First-principles data

PBEsol on HSE06 geometries predicts that Al-site Co in wurtzite AlN (charge -2, spin 1, about C1 symmetry, nucleus: N with 4 Al at 1.88 to 1.90 Å, 3.14 Å from the atom with the most spin) has a ¹⁴N Fermi contact hyperfine constant of 2.50 MHz, an axial part b of the ¹⁴N hyperfine interaction (A∥ = a_iso + 2b) of 0.43 MHz, an e²Qq/h (¹⁴N) of -0.06 MHz and a site spin magnetisation (Voronoi-cell integration) of 0.015 electrons. r2SCAN on HSE06 geometries predicts that Ga-site Nb in hexagonal GaN (charge 0, spin 1, about C3v symmetry, nucleus: N with 4 Ga at 1.94 to 1.96 Å, 5.07 Å from the atom with the most spin, mean of 3 alike) (remark: in a test radical the isotropic part was over 25% off the all-electron value) has a ¹⁴N Fermi contact hyperfine constant of 1.46 MHz and an axial part b of the ¹⁴N hyperfine interaction (A∥ = a_iso + 2b) of 0.11 MHz. HSE06 gives B-site Si next to H at an interstitial site in c-BN (charge +1, spin 1/2, about C3v symmetry, nucleus: N with 3 B at 1.56 to 1.59 Å and 1 Si at 1.70 Å, 1.97 Å from the atom with the most spin, mean of 3 alike) (remark: this charge is never the stable one) a ¹⁴N Fermi contact hyperfine constant of 14.8 MHz, an axial part b of the ¹⁴N hyperfine interaction (A∥ = a_iso + 2b) of 3.44 MHz, an e²Qq/h (¹⁴N) of -0.59 MHz, an asymmetry parameter of the electric-field-gradient (EFG) tensor of 0.12, a site spin magnetisation (Voronoi-cell integration) of 0.054 electrons and an atomic s spin population ρ_s (PAW sphere) of 0.005 electrons.